Simulation summary

Within r2SCAN, a Mg–Nb defect pair (Mg_{Hf}–Nb_{Hf}) in monoclinic hafnium oxide (#14) (defect charge of -1) (remark: such values missed their lab check) is found to have an initial-state O 1s binding-energy shift from the perfect crystal (one atom 1.2 Å from the defect's centre) of -0.14 eV, an initial-state O 1s binding-energy shift from the perfect crystal (one atom 1.3 Å from the defect's centre) of 0.21 eV, an initial-state O 1s binding-energy shift from the perfect crystal (one atom 2.4 Å from the defect's centre) of 0.45 eV, an initial-state O 1s binding-energy shift from the perfect crystal (one atom 2.5 Å from the defect's centre) of -0.79 eV, an initial-state O 1s binding-energy shift from the perfect crystal (one atom 2.7 Å from the defect's centre, the lower in value of 2 sorts there) of -0.49 eV and an initial-state O 1s binding-energy shift from the perfect crystal (one atom 2.7 Å from the defect's centre, the higher in value of 2 sorts there) of -0.16 eV.
Within HSE06 ΔSCF on r2SCAN+rVV10 geometries, a C atom (in C7H9MgO3; bonded to H, 2 C and Mg) of the adsorbed product of the step O-Mg(EtCp)* + O3 → O-Mg(EtCpO3)* (earlier: Mg(EtCp)2 binds at O-H and loses EtCp as EtCpH) on α-cristobalite SiO2(101) surface with 4.9 single silanol groups per nm² (adsorption density 0.61 nm⁻²) (remark: not checked against measurements; the product may have lower forms) is found to have a core-level C 1s binding-energy shift (relative to C bonded to H, 2 C and Mg in gaseous Mg(EtCp)2, C-C 1.42 Å, C-Mg 2.32 Å) of -0.95 eV.